Calculated properties

crystal, space group, system, method, magnetic moment [Bohr magnetons per atom]
HfVTe4, P-3m1, 1 + 1 superlattice, LDA+SOC, 0.20
B19 TiAu, Pmma, -, MS2, 0.56